{"formula": "KLaTi2O6", "sg": "C2/m", "case": "+2% uniaxial strain along [010], other dimensions held", "xc": "GGA-PBEsol", "low-frequency dielectric constant": 18.8}
{"formula": "La2Y2O4TeSe", "sg": "Amm2", "xc": "r2SCAN+D3(BJ)", "low-frequency dielectric constant": 24.4}
{"formula": "RbZnInBr6", "sg": "P312", "xc": "r²SCAN", "low-frequency dielectric constant": 7.7}
{"formula": "Sr2CaSbBr3", "sg": "P4/mmm", "xc": "r²SCAN", "low-frequency dielectric constant": 15.2}